tetragonal V4S9Br4 (space group P4/nmm); r2SCAN+rVV10; electron effective mass m*: 5.50 m0
trigonal Ba2(BO3)I (space group P-3m1); r2SCAN; electron effective mass m*: 0.49 m0
Co2N (space group Pnnm); HSE06; electron effective mass m*: 0.79 m0
rhombohedral Li4Tb3DyTe8 (space group R-3m); r2SCAN+rVV10; electron effective mass m*: 0.40 m0